GGA-PBEsol gives HfNbAg intermetallic (P4/nmm) a mean density of states in a window of roughly ±0.2 eV centred on EF of 0.780 states/eV per atom.